First-principles data

With r²SCAN, we obtain for TaAgF6 (space group P4_2/mcm) a main component Vzz of the EFG tensor at Ag of 1.60 ×10²¹ V/m², a silver electric field gradient (EFG) asymmetry parameter of 0.00, a main component Vzz of the EFG tensor at Ta of 4.00 ×10²¹ V/m², a tantalum electric field gradient (EFG) asymmetry parameter of 0.29, a Ta quadrupolar coupling constant CQ (absolute value) of 306 MHz and a highest ν_NQR(Ta) of 65.1 MHz. With r²SCAN+U, we obtain for UK2Cl6 (space group P-1) a CBM effective mass of 31.00 m0. With r²SCAN+rVV10, we obtain for IrLa4TeSe2 (space group P2/m) a C46 of 18.4 GPa. Calculations on VAl28 (space group I-43m) with r²SCAN yield a volume dependence of the magnetic moment, ∂ln m/∂ln V of 1.60 and a modulus of hydrostatic compression of 86.6 GPa.